First-principles data

CdHg3I8 in P-42m was studied in PET-OMat-S+D3(BJ) (machine-learned potential), where its formation energy equals -0.6 eV atom⁻¹. Within PBE+D3(BJ), alpha-BiF<sub>3</sub> (P-43m starting geometry) is found to have a formation energy of -2.3 eV atom⁻¹. Experiment gives BiF3 (Fm-3m) a formation enthalpy of -904 kJ/mol, or -2.34 eV/atom (cubic). Within WC, tetragonal InAgS<sub>2</sub> in I4/mcm, #140 is found to have a formation energy of -0.3 eV atom⁻¹. hexagonal FeAs in P6<sub>3</sub>/mmc, #194 (P63/mmc starting geometry) was studied in MS2 (remark: doubtful: it includes the strain energy of another functional's geometry), where its formation energy equals -0.1 eV atom⁻¹. Experimentally, FeAs (westerveldite, Pnma) has a formation enthalpy of -43.51 kJ/mol (298.15 K).